{"formula": "InGa₂B₂P₅", "sg": "R3m", "xc": "HSE06", "computed smallest direct gap [eV]": 0.860}
{"formula": "chalcopyrite-type zinc silicon phosphide", "case": "pressure: 10 GPa", "xc": "HSE06", "computed smallest direct gap [eV]": 1.817, "observed": "ZnSiP2 (I-42d) at ambient pressure: smallest direct gap = 3.03 eV (80 K, thermoreflection)"}
{"formula": "Cs2HgPo2", "sg": "C2/m", "xc": "HSE06", "computed smallest direct gap [eV]": 1.789}
{"formula": "ordered Mg₀.₄Cd₀.₄Hg₀.₂Te", "sg": "Imm2", "case": "(100)-plane biaxial strain: +1.6%, cell clamped out of plane", "xc": "OFR2", "computed smallest direct gap [eV]": 1.019}
{"formula": "Be2Cd3STe4", "sg": "Imm2", "xc": "PBEsol+D3(BJ)", "computed smallest direct gap [eV]": 0.895}
{"formula": "GaAlN2", "sg": "P3m1", "case": "+2.4% biaxial strain in the (10-10) plane", "xc": "LC-ωPBE", "computed smallest direct gap [eV]": 9.133}
{"formula": "lithium aluminum disulfide", "sg": "P3m1", "xc": "HSE12", "computed smallest direct gap [eV]": 4.691}
{"formula": "La₂OSeF₂", "sg": "R3̄m", "xc": "HSE06", "computed smallest direct gap [eV]": 3.983}